Computed values

At the PBEsol on rescaled r2SCAN geometries level, cleavage on the (10-10) plane of hexagonal Ru (space group P6₃/mmc) (split where the atomic layer spacing is 1.56 Å) (remark: not checked against measurements; may be of another magnetic state) shows a relaxed work of separation W_sep in the 1×1 surface cell (both surfaces combined) of 6.79 J m-2, a sum of the unrelaxed surface energies of the two cleavage faces (γ_1 + γ_2) of 6.96 J m-2 and a maximum traction under rigid separation (estimated at the r2SCAN peak-traction opening) of 47.1 GPa.

According to B3LYP-D4/C-PCM, the fourth transition state in the aqueous cleavage of the Si-N bond of Si(NH2)2(OH)-NHSiH3 (a cluster model of silicon nitride) by HCl (3 further explicit waters, etchant at 1 mol/L, its parts already together, associative path; at this point: Si-N breaks and Si-Cl breaks) has a d(Si–N) for the bond to the leaving group of 2.560 Å and an imaginary frequency magnitude of 111 cm-1.

At the HSE06-D3(BJ)//r2SCAN+rVV10 with a ωB97M-V cluster correction level, the etch step (*Si)3SiF + MeOH(g) → (*Si)3Si(OCH3) + HF(g) (MeOH replacing F) on Si(111) surface with each topmost Si atom bonded to one F atom (1.15 nm² surface cell) (remark: r2SCAN+rVV10 missed its lab check on barriers) shows an activation barrier relative to the adsorbed reactants of 0.89 eV, a transition state energy E_TS referenced to the free reactants of 0.57 eV, a reverse barrier height measured from the adsorbed product state of 0.63 eV and an overall barrier height (greatest energy of any state above any preceding one, desorption steps included) of 0.89 eV.

According to PBE0-D3(BJ) on r2SCAN+rVV10 geometries, the reaction Si-F + H2 → Si-H + HF of one molecule with one Si-F bond in fluorosilicate glass (SiOF) with 7% F (modelled as Si36F8O68) (at one 1.59 Å bond picked for a low transition state, with the attacked Si bonded to F at 1.59, O at 1.60, O at 1.60 and O at 1.62 Å, and the leaving F to 1 Si) (remark: barely checked against measurements; the glass is a bond-switching model; probably about 0.2 eV too low, to judge by coupled cluster on molecules) has a ΔE‡ (relative to the separated gas molecule and glass) of 2.48 eV and a reaction barrier measured from the molecule's most stable state beside the bond of 2.62 eV.

At the PBE0-D3(BJ)//ωB97X-D3(BJ) level, LaH(OH)⁻ formation by electron attachment to gas-phase LaH₂(OH) with loss of a neutral hydrogen atom (remark: not checked against measurements) shows a thermodynamic threshold energy at 0 K of 2.14 eV.

According to r²SCAN, an O atom (bonded to 1 In and 2 Ga; 2.92 Å from the defect) at an O vacancy (charge 0; the missing O was bonded to 3 In and 1 Zn; nearest metals Zn at 1.8 Å, In at 1.9 Å, In at 2.1 Å, In at 2.2 Å and In at 3.6 Å) in non-crystalline In–Ga–Zn oxide with [In]:[Ga]:[Zn] = 2:1:1 (remark: such values missed their lab check; a learned potential made the glass; includes a lasting rearrangement of the glass) has a NQCC C_Q for ¹⁷O of 4.91 MHz and an EFG asymmetry parameter η of 0.35.

At the TASK on r2SCAN+rVV10 geometries level, a shorted capacitor of polar (Pca21) Hf0.5Zr0.5O2 (111) between Ru(0001) electrodes (6 cation planes thick, ordered alloy, hcp Ru strained to fit the film, abrupt single-domain model, polarization counted from cubic fluorite, with 1/4 O added for each outermost cation at its top interface, polarized away from the top interface) (remark: not checked against measurements) shows an out-of-plane electric field in the film (negative when opposite to the polarization) of 1.1 MV/cm.

According to DD-RSH-CAM, an erbium dopant on an aluminum site (Er_Al) in corundum (Al₂O₃) (remark: the carriers may be the host's own; a charge may not be stable; the host's gap may be too wide; 4f levels left out) has a double donor level (+1/+2) above E_v of 0.72 eV and a double donor level (+1/+2) below E_c of 9.26 eV.